Q: What does PBEsol give for InAgMgSe2S (Cm, No. 8)?
A: The incompressibility is 54 GPa.

Q: What does HSE06 give for Pt3Na3K3SbTe5 (P1, No. 1) (far configuration)?
A: The calculated largest spacing between adjacent energy levels near the Fermi level is 0.617 eV, the calculated electronic gap between occupied and empty levels is 0.617 eV, the M_tot per cell is 2 μB and the largest on-site spin moment is 0.267 μB.

Q: What does PET-OMat-S (machine-learned potential) give for YLaSeS (11-20) (R3m, No. 160) (thickness t = 12.1 Å)?
A: The surface energy γ is 0.84 J/m2.

Task: estimate the HSE06 result for Ga4BP5 (11-20) (R3m, No. 160) (thickness t = 3.7 Å).
Answer: calculated minimum direct energy gap 2.574 eV